{"compound": "Ta diffusion along the Σ7 (21-30)[0001] symmetric tilt grain boundary in hcp Ru", "method": "RPBE", "remark": "the same calculation in r2SCAN missed its lab check", "Ta_Ru–V_Ru pair migration barrier along [4-510] [eV]": 2.56}